chalcopyrite AgInSe2 (space group I-42d) by PBE0 -> computed smallest direct gap 1.569 eV; vs expt.: band gap = 1.2 eV
silver indium telluride (AgInTe2) (space group I-42d), at 2 GPa by DFT (PBEsol) -> computed smallest direct gap 0.172 eV; vs expt.: AgInTe2 (I-42d) at ambient pressure: smallest direct gap = 1.12 eV (300 K, absorption)
CdHgSeTe (space group Pmm2), +3% biaxial (010) strain at constant perpendicular cell length by HSE06 hybrid DFT -> computed smallest direct gap 0.281 eV
CsRbPb2Br6 (space group P4/mmm) by HSE06 hybrid DFT -> computed smallest direct gap 2.302 eV
KScTe2 (space group P6_3/mmc) by RS-DDH -> computed smallest direct gap 2.153 eV
B4P3As (space group Amm2) by DFT-LDA -> computed smallest direct gap 1.309 eV
SnCdSeTe (space group P6_3mc), lattice parameters set to SnZnSeTe values by r2SCANh -> computed smallest direct gap 1.332 eV
Ag2HgGeS2Se2 (space group Fmm2) by HSEsol -> computed smallest direct gap 0.739 eV